Computed values

substrate-free GeO2 film (tetragonal rutile, P42/mnm) with (110) orientation and 6 layers of cations, (2×1) surface supercell, unpassivated, 2 N_O + 1 V_O per 36 Å², dopants in the subsurface (second) cation layer | r2SCAN+rVV10 (remark: not checked against measurements) | bond-vector change averaged over bonds far from the dopants: 0.01 Å